Calculated properties

Q: What does PBEsol+SOC give for a nanosheet of InNbS3 (isotropic in-plane strain of +1.5%) (remark: doubtful)?
A: The DOS near EF (about ±0.2 eV) is 0.375 states/eV per atom.

Task: estimate the GGA-PBE result for PbGe3Te4 in Cmmm.
Answer: mass per unit volume 6.645 g/cm^3, average nearest-neighbor distance 3.026 Å, cell parameter a 8.733 Å, b lattice parameter 12.32 Å, length of lattice vector c 4.345 Å and avg. NN distance at the Pb site (6 neighbors) 3.191 Å

Task: estimate the SevenNet-l3i5 (machine-learned potential) result for Ge2ZrNbO6 in P4/mmm (remark: without LO-TO splitting).
Answer: highest-frequency Γ mode without LO–TO splitting 742 cm-1

In experiments on Si0.5Ge0.5 (alloy, amorphous), the optical gap is 1.43 eV (film, hydrogenated a-Si,Ge:H, about 50 at.% Ge, magnetron sputtered, Tauc plot).
Q: What does PBE0 give for ordered Si0.5Ge0.5 in Ama2 (uniaxial ε_[100] = +1.6%, ε⊥ = 0)?
A: The calculated band-gap energy is 1.63 eV.